Calculated properties

According to r2SCAN+rVV10, against HSE06's band edges, interstitial H in Be2GaAlSbAsTe2 (P21) has a defect's deepest level, from the nearer band edge of 0.55 eV, a defect's donor level, below the conduction-band bottom of 1.38 eV, a defect's acceptor level, above the valence-band top of 0.55 eV and a formation energy of interstitial H⁺ at the valence-band top of 1.27 eV.